{"compound": "RbRuO4", "space_group": "Pnma", "method": "r2SCAN", "remark": "the magnetic order is undecided", "largest atomic moment [μB]": 0.37, "magnetisation [T]": 0.00, "lead of parallel spins over the best other order [meV per magnetic atom]": -1}